r2SCAN run on BAs (F4̄3m, #216), ISF lying in the (111) plane, under 2% tensile biaxial strain in the plane finished: expansion normal to the fault plane = 0.057 Å, electron potential-energy step across the fault, towards the cation face = -0.073 eV
LAK on r2SCAN geometries run on amorphous InGaZnO4, O atom (bonded to 1 In, 1 Ga and 2 Zn; 3.28 Å from the defect) at an O vacancy holding two H (charge +2; as one H on metal and a hydroxyl; the missing O was bonded to 2 In and 1 Ga; nearest metals Ga at 1.8 Å, In at 2.1 Å, In at 3.0 Å, Ga at 3.7 Å and Ga at 3.7 Å) (remark: such values missed their lab check; a learned potential made the glass) finished: NQCC C_Q for ¹⁷O = 3.42 MHz
LDA on PBEsol geometries run on W₄₈Si₁₂N₄₀ (amorphous), melt-quenched (remark: a learned potential made the glass) finished: DOS at E_F = 0.40 states/(eV atom)
r2SCAN run on TiSi₂ (Fddd, #70), (111) surface, C54 structure, axes b < a < c, 18.6 Å slab, relaxed in the 1×1 cell, cut between atomic planes 0.28 Å apart, with Si outermost on both sides finished: electron work function = 4.52 eV; vs experiment: TiSi2 (Fddd): work function 3.95 eV
ωB97M-V//r2SCAN+rVV10 run on OH-terminated amorphous SiO₂ (4.1 OH nm⁻²), reaction O-[C2H6ClSi]* + Ru(EtCp)2 → O-Ru(EtCp)* + [C2H6ClSi]EtCp (Ru(EtCp)2 = bis(ethylcyclopentadienyl)ruthenium) at a full inhibitor layer of dichlorodimethylsilane (bound by SiMe2Cl2 + H* → SiC2H6Cl* + HCl; 2.8 per nm²), less one molecule per cell,, 1.45 nm² cell (remark: not checked against measurements; from a constrained structure, not a true saddle; one patch of a glass that a learned potential made; the slab has a lower form) finished: transition-state energy relative to the separated reactants = 2.01 eV, surface reaction barrier starting from the adsorbed state = 3.00 eV
optB88-vdW//rev-vdW-DF2 run on Al(CH3CH(CH2)CH3)3 adsorbed on Al/Ir-terminated IrAl(110) (remark: the same calculation in rev-vdW-DF2 missed its lab check on binding energies) finished: Gibbs free energy change on adsorption (harmonic) at 200 °C and 10 Pa = -0.49 eV, Gibbs free energy change on adsorption (harmonic) at 300 °C and 10 Pa = -0.17 eV, Gibbs free energy change on adsorption (harmonic) at 400 °C and 10 Pa = 0.14 eV
harmonic transition-state theory on rev-vdW-DF2 run on the reaction W(CH)* → W* + CH* on W(110) (remark: this method missed its lab check on barriers) finished: 200 °C forward rate constant, log10(k/s⁻¹) = 11.1, 300 °C forward rate constant, log10(k/s⁻¹) = 11.4, 400 °C forward rate constant, log10(k/s⁻¹) = 11.5, log₁₀(k_−1/s⁻¹), reverse step, per site with θ = 1 for each reacting adsorbate, T = 300 °C = 8.4
r2SCAN run on Ru₂Al₃ (I4/mmm, #139), N at a vacancy trap on the Al sublattice, the lowest of the inequivalent Al sites (remark: not checked against measurements) finished: common logarithm of the vacancy content per matrix atom that puts half of the N in N–vacancy complexes at 100 °C = -10.0, common logarithm of the vacancy content per matrix atom that puts half of the N in N–vacancy complexes at 400 °C = -5.8, common logarithm of the vacancy content per matrix atom that puts half of the N in N–vacancy complexes at 800 °C = -3.9
PBEsol on r2SCAN geometries run on orthorhombic Hf0.5Zr0.5O2 between W(001) electrodes, model's 20 W atoms bonded to 13 W in the electrode in a stack (remark: atoms' shifts narrowly missed their lab check; one small model of the interface) finished: mean initial-state W 4f binding energy shift relative to the electrode-interior average = -0.12 eV, min. initial-state W 4f BE shift vs. the mean BE inside the electrode = -0.29 eV, maximum initial-state W 4f binding energy minus the mean value inside the electrode = 0.06 eV
ωB97M-V//ωB97X-D3(BJ) run on gaseous Ru(CO)4, name: tetracarbonylruthenium (remark: not checked against measurements) finished: vertical ionization energy = 8.12 eV, adiabatic ionisation potential (AIP) = 7.14 eV, vertical electron affinity (VEA) = 1.34 eV, EA_ad = 1.70 eV, vertical detachment energy (VDE) of the anion = 2.23 eV
B2GP-PLYP-D3(BJ)//ωB97X-D3(BJ) run on gas-phase dissociative ionization e⁻ + NbCl4(NHMe) → NbCl4⁺ + NHMe + 2 e⁻ (remark: not checked against measurements) finished: thermochemical threshold E_th(0 K) = 10.43 eV
RPBE//rev-vdW-DF2 run on SiCl₃F* on Si-terminated t-MoSi₂(112) (remark: the same calculation in rev-vdW-DF2 missed its lab check) finished: chemisorption or physisorption energy (negative if bound) = 0.20 eV, formation energy ΔE_f with respect to gaseous HF, SiH₄, HCl and H₂ = -3.01 eV
optB88-vdW//r2SCAN+rVV10 run on clean Pt(111) surface, (1-ethyl-1,4-cyclohexadiene)(ethylbenzene)ruthenium adsorbed, 1.07 nm² cell (remark: not checked against measurements; crowded by its periodic images; its electronic state is in doubt; the adsorbed molecule has a nearly broken bond) finished: adsorption energy for molecular (undissociated) adsorption, negative if favourable = -2.97 eV
r2SCAN ΔSCF on r2SCAN+rVV10 geometries run on clean Mo(110) surface, surface Mo atom (bonded to 10 Mo, and to Cl of the adsorbate; level with the adsorbate-free surface's top heavy atom; one of 8 alike) beside reacted WCl5 (split into ClW (on Mo) and 4 × Cl (on Mo)), coverage 0.89 per nm² (remark: its lab check passed, but had no case like this; other products may be lower) finished: molybdenum 3d5/2 electron binding energy below the Fermi level after calibration against a single experimental peak = 227.62 eV, Mo 3d5/2 core-level shift with respect to the substrate line = -0.27 eV, Mo 3d5/2 initial-state shift vs. the substrate line = -0.16 eV, relaxation contribution to the Mo 3d5/2 chemical shift with respect to the substrate peak = -0.11 eV
PBE0-D3(BJ)//ωB97X-D3(BJ) run on gaseous BH2(NH3), name: amminedihydridoboron (remark: not checked against measurements) finished: vertical ionization energy = 6.26 eV, adiabatic ionisation potential (AIP) = 5.77 eV, adiabatic electron affinity EA_ad (anion fragments into a weakly bound complex) = 1.38 eV, vertical photodetachment energy of the anion (loosely associated fragments) = 1.40 eV
ωB97M-V//r2SCAN+rVV10 run on (111) surface of silicon with one H atop every top-layer Si atom, etch step (*Si)3SiF + HF(g) + H2O(g) → (*Si)2SiF2 + *SiH + H2O(g) (HF breaking the Si-Si back bond, with H2O as the proton's relay), 1.15 nm² cell (remark: not checked against measurements) finished: initial-state coadsorption energy E_coads for both molecules (negative values indicate binding) = -0.76 eV
HSE06 ΔSCF on r2SCAN+rVV10 geometries run on amorphous HfO₂ with a surface OH density of 6.7 nm⁻², surface O atom (bonded to 3 Hf; 3.9 Å below the adsorbate-free surface's top heavy atom) beside reacted HCl (split into Cl (on Hf) and H (on O)), coverage 0.84 per nm² (remark: its lab check passed, but had no case like this; one small patch, and a learned potential made the glass; other products may be lower) finished: oxygen 1s ionisation energy referred to the adsorbate-free surface's vacuum level after calibration against a single measured line = 534.24 eV, O 1s core-level shift with respect to the substrate line = -0.11 eV
PBEsol at r2SCAN's lattice run on wurtzite GaN (P63mc), Ge on Ga's site next to interstitial N, charge 0, Cs symmetry, local vibrational mode: the 3rd highest of 5 finished: harmonic vibrational frequency = 831 cm-1
scalar-relativistic r2SCAN run on single gas-phase pair of neutral Ne and Si atoms, lowest electronic state found, spin-unrestricted finished: total spin squared ⟨S²⟩ at an interatomic distance of 1.4 Å = 2.02, total spin squared ⟨S²⟩ at an interatomic distance of 1.5 Å = 2.02, total spin squared ⟨S²⟩ at an interatomic distance of 1.6 Å = 2.02, total spin squared ⟨S²⟩ at an interatomic distance of 1.8 Å = 2.02, total spin squared ⟨S²⟩ at an interatomic distance of 2 Å = 2.02, total spin squared ⟨S²⟩ at an interatomic distance of 2.2 Å = 2.01
a collision-limit estimate on PBE0-D3(BJ) run on gas-phase reaction BMe2Et → BMeEt + Me (remark: not checked against measurements) finished: log10 of an upper bound on the high-pressure rate constant in s⁻¹ at 200 °C = -27.5, log10 of an upper bound on the high-pressure rate constant in s⁻¹ at 300 °C = -19.4, log10 of an upper bound on the high-pressure rate constant in s⁻¹ at 400 °C = -13.7
HSE06-D3(BJ)//r2SCAN+rVV10 run on amorphous WO3 with 4.1 OH per nm² (a model of tungsten's native oxide), reaction O-H* + Hf(NMe2)4 → O-Hf(NMe2)3* + HNMe2 (Hf(NMe2)4 = tetrakis(dimethylamido)hafnium) at a full inhibitor layer of (dimethylamino)trimethylsilane (bound by SiMe3(NMe2) + H* → SiC3H9* + C2H7N; 2.7 per nm²), 1.46 nm² cell (remark: not checked against measurements; a surface atom is drawn up, over an unknown barrier; one patch of a glass that a learned potential made) finished: ΔE_rxn (separated reactants → adsorbed products) = 0.07 eV, net reaction energy with reactants and products at infinite separation = 1.06 eV
r2SCAN run on NiSi₂ (Fm3̄m, #225), freestanding 4.97 nm (111) film, 48 atomic layers, both faces Si-terminated and cut 0.78 Å above the next Ni layer, 300 K, current along [10-1], by projection on atomic spheres finished: G_surf/G_total (ballistic, surface states having over 75% of their weight within 5 Å of the surface) = 9 %
r2SCAN + transition-state theory run on an O vacancy in amorphous In-Ga-Zn oxide (In:Ga:Zn = 1:1:4), 156-atom sample no. 3 (remark: a learned potential made the glass; not checked against measurements) finished: diffusion activation energy of the defect (charge state +2, 100–400 °C) = 1.33 eV, log10 of the pre-exponential factor of the diffusion coefficient in cm²/s, q = +2, from 100 to 400 °C = -1.1
RPBE//rev-vdW-DF2 run on surface-bound Al(CH₃CH(CH₂)CH₃)2I on Al₃Ta(110) with aluminum termination (remark: the same calculation in rev-vdW-DF2 missed its lab check; some starts fell apart, so it may be short-lived) finished: chemisorption or physisorption energy (negative if bound) = -0.23 eV, ΔE_f [Al(s), CH₄(g), HI(g), H₂(g) reference] = 5.11 eV
r2SCAN-D4/SMD//B3LYP-D4 with no outer waters run on reaction of [Ni(C₂H₃O₂)(H₂O)₅]⁺ with C₂H₃O₂⁻ in water yielding dissolved [Ni(C₂H₃O₂)₂(H₂O)₃] plus 2 H₂O, ligand, in any protonation state: acetate (remark: the same calculation in ωB97M-V/SMD missed its lab check; the method's mean absolute error on like measurements is 8.8 log units) finished: log10 of the complex formation constant at 25 °C = 6.5
rev-vdW-DF2 on r2SCAN+rVV10 geometries run on non-crystalline Sc₂O₃, reaction Sc-O + H2O → Sc-OH + H-O of one molecule with one Sc-O bond, at the bond with the lowest transition state found (remark: barely checked against measurements; a learned potential made the glass; probably about 0.2 eV too low, to judge by coupled cluster on molecules; the search is unsure in glasses with a metal; the molecule may have easier ways to react; the attacked bond doesn't fully break) finished: E_a (from the molecule's lowest state next to the bond) = 0.58 eV
optB88-vdW//rev-vdW-DF2 run on surface reaction H₂O* + F* ⟶ HF* + OH* on the Ir(211) slab (remark: not checked against measurements) finished: reaction energy with each species adsorbed separately = 0.13 eV
ωB97M-V/C-PCM//B3LYP-D4 with no outer waters run on stepwise complex formation equilibrium [SnCl₄(H₂O)₂] + Cl⁻ ⇌ [SnCl₅(H₂O)]⁻ + H₂O in aqueous medium (remark: the same calculation in ωB97M-V/SMD missed its lab check) finished: log10 of the complex formation constant at 25 °C = 8.9
r2SCAN+rVV10 run on amorphous SiOₓ with x = 1.5 (modelled as Si44O66), reaction Si-Si + NH3 → Si-NH2 + H-Si of one molecule with one Si-Si bond, mean over 3 typical bonds (remark: barely checked against measurements; the glass is a bond-switching model; probably about 0.2 eV too low, to judge by coupled cluster on molecules; many such bonds gave no path) finished: transition-state energy relative to the gas-phase molecule and pristine glass = 2.53 eV
r2SCAN-D4//PBE0-D3(BJ) run on gas-phase reaction BH2F → BF + H2 (remark: the same calculation in ωB97M-V missed its lab check on main-group barriers) finished: transition-state enthalpy relative to reactants at 298 K, one step = 379.6 kJ/mol
PBE0-D3(BJ)//ωB97X-D3(BJ) run on gas-phase dissociation Hf(MeCp)(NMe2) → Hf(NMe2) + MeCp (remark: not checked against measurements; a ground state's spin is unsure) finished: dissociation energy at 0 K = 4.10 eV
PBE0-D3(BJ)//ωB97X-D3(BJ) run on the gas-phase dissociation YCp → Y + Cp (remark: not checked against measurements; a ground state's spin is unsure; an atom's spin-orbit lowering may be too small) finished: dissociation energy at 0 K = 3.97 eV